Q: What does HSE06 hybrid DFT give for Be3PbS3Se (space group P3m1, No. 156)?
A: The volumetric mass density is 4.529 g/cc, the mean nearest-neighbour distance is 2.225 Å, the a is 3.596 Å, the length of lattice vector c is 13.41 Å and the mean distance d_avg of the 4 nearest atoms from the Pb site is 2.795 Å.

Task: estimate the r2SCAN meta-GGA result for Mg5CdHfO8 (space group Immm).
Answer: volumetric mass density 5.400 g/cc, mean nearest-neighbour distance 2.115 Å, a 6.122 Å, lattice parameter b 6.224 Å, length of lattice vector c 8.721 Å and mean Mg–neighbor distance (6 nearest neighbors) 2.166 Å